Simulation summary

1. hexagonal LaRu3B2 (space group P6/mmm), after r2SCAN structural relaxation: LAK + Boltzmann transport with a constant mean free path (remark: the same calculation in r2SCAN missed its lab check) 295 K ordinary Hall coeff. (low field, B along a, − for electrons, + for holes) 0.810 ×10⁻¹⁰ m³/C, ordinary Hall coefficient R_0 in the low-field limit (T = 295 K, H ∥ c, negative for electrons) 0.517 ×10⁻¹⁰ m³/C, direction-averaged ordinary low-field Hall coefficient R_H at 295 K (negative for electrons) 0.712 ×10⁻¹⁰ m³/C
2. tetragonal ZrCd (space group P4/nmm), after r2SCAN structural relaxation: HSE06 + Boltzmann transport with a constant mean free path (remark: the same calculation in r2SCAN missed its lab check; a component's sign depends on the scattering that is assumed) 295 K ordinary Hall coeff. (low field, B along a, − for electrons, + for holes) 4.48 ×10⁻¹⁰ m³/C, ordinary Hall coefficient R_0 in the low-field limit (T = 295 K, H ∥ c, negative for electrons) -1.03 ×10⁻¹⁰ m³/C, direction-averaged ordinary low-field Hall coefficient R_H at 295 K (negative for electrons) 2.64 ×10⁻¹⁰ m³/C
3. Ba2NiSi3 (space group P-62m), r2SCAN structure: r2SCAN + Boltzmann transport with a constant mean free path (remark: this method missed its lab check; the mean Hall coefficient's sign depends on the scattering that is assumed; so anisotropic that a polycrystal's value can lie far from the mean) 295 K ordinary Hall coeff. (low field, B along a, − for electrons, + for holes) -1.41 ×10⁻¹⁰ m³/C, ordinary Hall coefficient R_0 in the low-field limit (T = 295 K, H ∥ c, negative for electrons) -12.5 ×10⁻¹⁰ m³/C, direction-averaged ordinary low-field Hall coefficient R_H at 295 K (negative for electrons) -5.12 ×10⁻¹⁰ m³/C
4. D024 HfPd3 (space group P6_3/mmc), after r2SCAN structural relaxation: PBEsol + Boltzmann transport with a constant relaxation time (remark: the same calculation in r2SCAN missed its lab check on Hall coefficients for a constant mean free path; a component's sign depends on the scattering that is assumed) 295 K ordinary Hall coeff. (low field, B along a, − for electrons, + for holes) 11.4 ×10⁻¹⁰ m³/C, ordinary Hall coefficient R_0 in the low-field limit (T = 295 K, H ∥ c, negative for electrons) 33.7 ×10⁻¹⁰ m³/C, direction-averaged ordinary low-field Hall coefficient R_H at 295 K (negative for electrons) 18.8 ×10⁻¹⁰ m³/C
5. ScPdGa (space group Pnma), r2SCAN structure, axes b < a < c: r2SCAN + Boltzmann transport with a constant relaxation time (remark: this method missed its lab check on Hall coefficients for a constant mean free path; a component's sign depends on the scattering that is assumed; so anisotropic that a polycrystal's value can lie far from the mean) 295 K ordinary Hall coeff. (low field, B along a, − for electrons, + for holes) 4.99 ×10⁻¹⁰ m³/C, initial slope dρ_H/dB of the ordinary Hall resistivity for B ∥ b at 295 K (negative if electron-like) 1.19 ×10⁻¹⁰ m³/C, ordinary Hall coefficient R_0 in the low-field limit (T = 295 K, H ∥ c, negative for electrons) 0.708 ×10⁻¹⁰ m³/C, direction-averaged ordinary low-field Hall coefficient R_H at 295 K (negative for electrons) 2.30 ×10⁻¹⁰ m³/C
6. D019 Mg3Cd, after r2SCAN structural relaxation: r2SCAN + Boltzmann transport with a constant mean free path (remark: this method missed its lab check; the bands' parts of the mean Hall coefficient nearly cancel, so unequal scattering could change even its sign) 295 K ordinary Hall coeff. (low field, B along a, − for electrons, + for holes) 2.05 ×10⁻¹⁰ m³/C, ordinary Hall coefficient R_0 in the low-field limit (T = 295 K, H ∥ c, negative for electrons) 2.60 ×10⁻¹⁰ m³/C, direction-averaged ordinary low-field Hall coefficient R_H at 295 K (negative for electrons) 2.23 ×10⁻¹⁰ m³/C
7. hexagonal Ni3N, after r2SCAN structural relaxation: LAK + Boltzmann transport with a constant mean free path (remark: the same calculation in r2SCAN missed its lab check; so anisotropic that a polycrystal's value can lie far from the mean) 295 K ordinary Hall coeff. (low field, B along a, − for electrons, + for holes) 2.70 ×10⁻¹⁰ m³/C, ordinary Hall coefficient R_0 in the low-field limit (T = 295 K, H ∥ c, negative for electrons) 5.57 ×10⁻¹⁰ m³/C, direction-averaged ordinary low-field Hall coefficient R_H at 295 K (negative for electrons) 3.66 ×10⁻¹⁰ m³/C
8. orthorhombic TaIr (space group Pmma), r2SCAN-relaxed structure, b < c < a: PBEsol + Boltzmann transport with a constant mean free path (remark: the same calculation in r2SCAN missed its lab check; a component's sign depends on the scattering that is assumed) 295 K ordinary Hall coeff. (low field, B along a, − for electrons, + for holes) -0.290 ×10⁻¹⁰ m³/C, initial slope dρ_H/dB of the ordinary Hall resistivity for B ∥ b at 295 K (negative if electron-like) 0.973 ×10⁻¹⁰ m³/C, ordinary Hall coefficient R_0 in the low-field limit (T = 295 K, H ∥ c, negative for electrons) 0.886 ×10⁻¹⁰ m³/C, direction-averaged ordinary low-field Hall coefficient R_H at 295 K (negative for electrons) 0.523 ×10⁻¹⁰ m³/C
9. orthorhombic LiIr3 (space group Imm2), crystal structure from r2SCAN, cell edges a, c, b in order of increasing length: r2SCAN+SOC + Boltzmann transport with a constant mean free path (remark: the same calculation in r2SCAN missed its lab check) 295 K ordinary Hall coeff. (low field, B along a, − for electrons, + for holes) 1.21 ×10⁻¹⁰ m³/C, initial slope dρ_H/dB of the ordinary Hall resistivity for B ∥ b at 295 K (negative if electron-like) 0.858 ×10⁻¹⁰ m³/C, ordinary Hall coefficient R_0 in the low-field limit (T = 295 K, H ∥ c, negative for electrons) 1.30 ×10⁻¹⁰ m³/C, direction-averaged ordinary low-field Hall coefficient R_H at 295 K (negative for electrons) 1.12 ×10⁻¹⁰ m³/C
10. hexagonal SrRh6As4 (space group P-6m2), after r2SCAN structural relaxation: LAK + Boltzmann transport with a constant relaxation time (remark: the same calculation in r2SCAN missed its lab check on Hall coefficients for a constant mean free path; a component's sign depends on the scattering that is assumed) 295 K ordinary Hall coeff. (low field, B along a, − for electrons, + for holes) -1.75 ×10⁻¹⁰ m³/C, ordinary Hall coefficient R_0 in the low-field limit (T = 295 K, H ∥ c, negative for electrons) 0.764 ×10⁻¹⁰ m³/C, direction-averaged ordinary low-field Hall coefficient R_H at 295 K (negative for electrons) -0.912 ×10⁻¹⁰ m³/C
11. hexagonal Cs7O (space group P-6m2), after r2SCAN structural relaxation: r2SCAN+SOC + Boltzmann transport with a constant mean free path (remark: the same calculation in r2SCAN missed its lab check) 295 K ordinary Hall coeff. (low field, B along a, − for electrons, + for holes) -16.6 ×10⁻¹⁰ m³/C, ordinary Hall coefficient R_0 in the low-field limit (T = 295 K, H ∥ c, negative for electrons) -2.06 ×10⁻¹⁰ m³/C, direction-averaged ordinary low-field Hall coefficient R_H at 295 K (negative for electrons) -11.8 ×10⁻¹⁰ m³/C
12. ZrCu2Zn (space group Fm-3m), r2SCAN structure: r2SCAN+SOC + Boltzmann transport with a constant mean free path (remark: the same calculation in r2SCAN missed its lab check) ordinary Hall effect (OHE) coefficient at 295 K (weak field, negative for electrons) 3.45 ×10⁻¹⁰ m³/C
13. Ni3Bi2Se2 (space group C2/m), r2SCAN structure, axes c < b < a: r2SCAN+SOC + Boltzmann transport with a constant mean free path (remark: the same calculation in r2SCAN missed its lab check) direction-averaged ordinary low-field Hall coefficient R_H at 295 K (negative for electrons) -0.349 ×10⁻¹⁰ m³/C
14. tetragonal BaRh2P2 (space group I4/mmm), after r2SCAN structural relaxation: r2SCAN + Boltzmann transport with a constant relaxation time (remark: this method missed its lab check on Hall coefficients for a constant mean free path; a component's sign depends on the scattering that is assumed) 295 K ordinary Hall coeff. (low field, B along a, − for electrons, + for holes) -0.332 ×10⁻¹⁰ m³/C, ordinary Hall coefficient R_0 in the low-field limit (T = 295 K, H ∥ c, negative for electrons) 0.493 ×10⁻¹⁰ m³/C, direction-averaged ordinary low-field Hall coefficient R_H at 295 K (negative for electrons) -0.057 ×10⁻¹⁰ m³/C
15. rock-salt LaS (space group Fm-3m), after r2SCAN structural relaxation: r2SCAN+SOC + Boltzmann transport with a constant relaxation time (remark: the same calculation in r2SCAN missed its lab check on Hall coefficients for a constant mean free path; without dispersion, so weakly bound layers or chains may lie too far apart) ordinary Hall effect (OHE) coefficient at 295 K (weak field, negative for electrons) -2.83 ×10⁻¹⁰ m³/C
16. orthorhombic Pd5In3 (space group Pbam), DFT-r2SCAN optimised structure, c_0 < a_0 < b_0: HSE06 + Boltzmann transport with a constant relaxation time (remark: the same calculation in r2SCAN missed its lab check on Hall coefficients for a constant mean free path; the mean Hall coefficient's sign depends on the scattering that is assumed) 295 K ordinary Hall coeff. (low field, B along a, − for electrons, + for holes) 0.316 ×10⁻¹⁰ m³/C, initial slope dρ_H/dB of the ordinary Hall resistivity for B ∥ b at 295 K (negative if electron-like) -0.681 ×10⁻¹⁰ m³/C, ordinary Hall coefficient R_0 in the low-field limit (T = 295 K, H ∥ c, negative for electrons) 0.673 ×10⁻¹⁰ m³/C, direction-averaged ordinary low-field Hall coefficient R_H at 295 K (negative for electrons) 0.103 ×10⁻¹⁰ m³/C